[HSE06 on r²SCAN geometries] reduced-density amorphous InGaZnO4 (ρ = 4.75 g cm⁻³), O atom (bonded to 2 In, 1 Ga and 1 Zn; 2.67 Å from the defect) at an O vacancy holding one H (charge +1; as H on metal; the missing O was bonded to 2 Ga and 1 Zn; nearest metals Zn at 2.0 Å, Ga at 2.5 Å, Ga at 3.3 Å, In at 3.6 Å and In at 3.7 Å) (remark: such values missed their lab check; a learned potential made the glass; includes a lasting rearrangement of the glass): C_Q(¹⁷O) = -3.24 MHz